Computed values

r²SCAN run on Ni3ZnInGa (space group P-6m2) finished: intrinsic resistivity at 300 K = 9.9 micro-ohm cm
Meep, on r2SCAN with the gap of HSE06 run on HfMgN2 (space group I41/amd) finished: flat-lens zone efficiency at λ = 633 nm = 73 %
HSE run on SnAl2Ga3KP6 (space group P3m1) finished: magnetic moment = 0.00 Bohr magnetons per atom
HSE06 with spin-orbit coupling where it matters, averaged at 300 K run on Zn2HgTe2I2 (space group P-4m2), carriers: both finished: average hole effective mass (HSE06) = 0.57 m_0
r2SCAN+U run on Cu3AgNa2O6 (space group C2/m) finished: incompressibility = 67 GPa
HSE run on IrPSe (space group P213) finished: atomic volume = 16.2 A^3/atom
r²SCAN run on MgInS2 (space group Fd-3m), (311) surface (remark: perhaps lowered by a distortion) finished: surface formation energy = 0.14 J m⁻²
r2SCAN+rVV10 run on Na2MgSn (space group P63/mmc) finished: incompressibility = 27 GPa
r²SCAN run on CrLaCaO4F3 (space group Cc) finished: ρ = 4.22 g/cm³, energy above the convex hull of competing phases = 99 meV per atom, atomisation energy per atom = 5.57 eV atom⁻¹
AMSET without the carriers' screening of phonons (r2SCAN's bands fitted to HSE06's, with spin-orbit coupling) run on Pd3TeO6 (space group C2/m), temperature: 900, bands: hse06, carriers: electrons, doping: 19 finished: μn at 900 K from AMSET = 7 cm²/(V s), AMSET electron mobility along the second-best axis at 900 K = 6 cm²/(V s), fraction of electron scattering due to polar phonons in the pure crystal at 900 K = 78 %, inverse electron lifetime due to polar phonons in the impurity-free crystal at 900 K = 178.7 per ps, electron mobility at n = 10¹⁹ cm⁻³ and 900 K (AMSET) = 7 cm²/(V s), electron conductivity σn at 900 K (10¹⁹ electrons/cm³, AMSET) = 11 S/cm
HSE run on Pd5As2Se8 (space group C2/c) finished: computed smallest valence-to-conduction band separation at the same k-point = 0.69 eV
r²SCAN run on Au5Gd3O12 (space group C2/c) finished: atomic volume = 13.4 A^3/atom
r2SCAN+U run on Rh3Fe2LiO8 (space group P4332) finished: incompressibility = 186 GPa
HSE06 with spin-orbit coupling run on YBO3 (space group R32) finished: computed VBM–CBM gap = 6.56 eV
r2SCAN+rVV10 run on CdBaGeS4 (space group Ama2) finished: atomic volume = 26.4 A^3/atom
r2SCAN+rVV10 run on GeSb2 (space group P-3m1), (10-11) facet finished: surface formation energy = 0.59 J m⁻²
r²SCAN run on Ga3ScN4 (space group Cm) finished: static k value = 11.0
r²SCAN run on NiLaGe3 (space group I4mm) finished: shear modulus μ = 51.4 GPa, elastic modulus (E) = 131 GPa
r2SCANh run on Sn2CaLi2Te4 (space group R3m) finished: high-frequency dielectric constant = 11.53, lowest optical phonon frequency ω_opt(Γ) = 14 cm^-1, highest phonon frequency at Γ with the non-analytical term correction = 340 cm^-1
strained cells' stresses (r2SCAN+rVV10) run on ZnCdSb4 (space group P41), temperature: 600, bands: hse06, carriers: electrons, doping: 19 finished: longitudinal modulus CL as entered in AMSET = 70 GPa
GGA-PBEsol run on Ta7O19B (space group Pm), temperature: 300 finished: c-axis lattice thermal conductivity at 300 K (BTE, PBEsol) = 1.35 W/mK
r2SCAN+rVV10 run on BiMg3Sb5 (space group I212121) finished: shear modulus μ = 14 GPa, elastic modulus (E) = 36 GPa
r2SCAN+rVV10 run on InSb3O6 (space group P21/c) finished: computed VBM–CBM gap = 2.45 eV
r²SCAN run on SnTiO4 (space group I-4m2), (1 0 0) facet finished: surface formation energy = 0.98 J m⁻²